{"compound": "GeSnC", "space_group": "P2/c", "method": "HSE06", "remark": "doubtful: it includes the strain energy of another functional's geometry", "relative energy vs. I41md ordering [meV/atom]": -134.9}